Computed values

We ran PET-OMAD-S (machine-learned potential) on Ga6ZnAgHf4 (C2/m, #12) and found that its formation energy per atom is -0.39 eV/atom.

When the ZnLi2Si3(11-20) surface (P3m1, #156) (4.1 Å thick film) is calculated with PBE, the mean nearest-neighbour (NN) spacing is 2.436 Å, the vertical distance between the film's topmost and bottommost nuclei is 2.739 Å and the minimum interatomic distance is 2.329 Å.

We ran PBEsol on SnSi2Ge3 (P3m1, #156) and found that its lowest optical-branch frequency at the BZ center (negative for an imaginary mode) is 48.51 1/cm.

When the zinc-blende GaN(110) surface (9.6 Å thick film) is calculated with PET-OMat-S (machine-learned potential), the specific surface energy is 1.74 J/m^2.